When PtBa2O2F2 (I4/mmm) is calculated with PBEsol, the D(E) averaged from about 0.2 eV below to about 0.2 eV above EF is 0.429 states/eV per atom.
When akimotoite (MgSiO3) (-4.5% uniaxial strain along [1-100]) is calculated with PET-OMAD-S (machine-learned potential), the elastic strain energy is 21.56 meV/atom and the stress along the uniaxial loading direction (positive for tension) is -17.54 GPa.
We ran r2SCAN+D3(BJ) on Ti2SiMoC4 (C2/m) and found that its D(E) averaged from about 0.2 eV below to about 0.2 eV above EF is 0.288 states/eV per atom.
We ran SevenNet-0 (machine-learned potential) on ZnNiCl6 (R-3) and found that its modulus of rigidity (Hill average) is 9.04 GPa, its E_Hill is 24.13 GPa, its elastic tensor component C11 is 35.35 GPa, its elastic tensor component C12 is 14.47 GPa, its elastic tensor component C13 is 19.51 GPa and its elastic tensor component C33 is 44.22 GPa.
We ran PBEsol on PdNiSr2 (P6_3/mmc) and found that its mean atomic volume is 30 Å3/atom.
We ran PBEsol on WCr2PtP (P4/mmm) and found that its D(E) averaged from about 0.4 eV below to about 0.4 eV above EF is 1.190 states/eV per atom, its modulus of rigidity (Hill average) is 57.91 GPa, its E_Hill is 154.4 GPa, its maximum zone-centre vibrational frequency of the computational cell is 658.8 cm^-1, its largest atomic spin magnetic moment is 1.559 Bohr magnetons and its Hill-averaged Poisson ratio is 0.334.
We ran PBEsol+DMFT on PdFe7 (Pmmm) and found that its calculated energy band gap is 0.0 eV.
When MnSe (P6_3/mmc) (spins 90° spiral) is calculated with PBEsol, the calculated energy band gap is 0.0 eV. Experimentally, MnSe (NaCl type, Fm-3m) has a band gap of 2.5 eV.
When Al3InPSb3 (R3m) is calculated with OFR2, the heat of formation is -0.3 eV atom⁻¹.
We ran r²SCAN on Hf2NbCr3N6 (P3m1) and found that its lattice parameter along the a axis is 3.093 Å, its unit-cell parameter c is 14.75 Å, its ρ is 9.376 g/cc and its mean distance to the closest neighbouring atom is 2.148 Å.
We ran r²SCAN on Al5Cu2Ni2Ir (P4mm) and found that its mean atomic volume is 13 Å3/atom.
We ran SCAN on Mg4RhNi2Ag (R-3m) and found that its D(E) averaged from about 0.2 eV below to about 0.2 eV above EF is 0.503 states/eV per atom.
When LaRuIrAsP (C2221) is calculated with PBEsol, the D(E) averaged from about 0.4 eV below to about 0.4 eV above EF is 0.528 states/eV per atom.
We ran MS0 on Al3Pd2Fe (P4/mmm) (remark: doubtful: it relaxed to a cell whose proportions differ from the given one's by over 8%) and found that its heat of formation is -0.8 eV atom⁻¹.
We ran r²SCAN on SNF3 (Pnma) (at 2 GPa) and found that its hole conductivity effective mass (directional harmonic mean) is 2.649 m₀.
We ran PBEsol on Mn4NbTi3 (Pmmm) (+6.75% shear strain between [010] and [100]) and found that its D(E) averaged from about 0.2 eV below to about 0.2 eV above EF is 0.926 states/eV per atom, its elastic strain energy is 10.70 meV/atom and its shear stress σs is 4.059 GPa.
When LiSb3O4Br2 (Amm2) is calculated with r²SCAN, the mean atomic volume is 18 Å3/atom.
We ran LDA on ZnPtNbLi (F-43m) and found that its heat of formation is -0.5 eV atom⁻¹.
We ran PET-OMat-S+D3(BJ) (machine-learned potential) on Zr2Sn2S7Se (P3m1) (remark: without LO-TO splitting) and found that its highest optical phonon frequency at Γ is 357 cm^-1.
We ran vdW-DF2 on KNbO3 (Amm2) (at 10 GPa) and found that its calculated lowest direct bandgap is 2.471 eV.
We ran PBEsol on InNa3Cl6 (R-3) and found that its mean atomic volume is 25 Å3/atom.
We ran WC on NaSO4 (P-1) (remark: doubtful: it includes the strain energy of another functional's geometry) and found that its heat of formation is -1.5 eV atom⁻¹.
When Li5SbO4 (C2/m) is calculated with PBEsol+SOC, the D(E) averaged from about 0.2 eV below to about 0.2 eV above EF is 0.341 states/eV per atom.
We ran PBEsol on CaGeSe2O8 (R-3m) and found that its heat of formation is -1.2 eV atom⁻¹.
We ran PET-OMat-S (machine-learned potential) on NiCoB (Aem2) and found that its lowest ω_opt(Γ) (< 0 if imaginary) is 123.1 cm^-1.
We ran TPSS on cinnabar (HgS) (P3_221) (at 1.5 GPa) and found that its electron effective mass is 0.66 m₀. In the lab, HgS (sphalerite, F-43m) at ambient pressure shows an electron mass of 0.045 m_e.
We ran PBEsol+D3 on KIBr2 (R-3m) and found that its lowest ω_opt(Γ) (< 0 if imaginary) is 66.05 cm^-1.
When Al2CuNiIr2 (P4mm) (-1.2% uniaxial strain along [110]) is calculated with r²SCAN, the ⟨ε⊥⟩ is 0.344 %.
When MnAl2Ga (P63/mmc) (spins 90° spiral) is calculated with LDA, the total magnetic moment per atom is 0.0 μB/atom.
We ran GLLB-SC on WSSe (P-6m2) and found that its hole conductivity effective mass (directional harmonic mean) is 0.778 m₀.
We ran r²SCAN on AsP (C2/m) (at 0.5 GPa) and found that its mean atomic volume is 22 Å3/atom.
We ran HSE06 on PdCuFe2Te8 (C2/m) and found that its calculated energy band gap is 0.0 eV.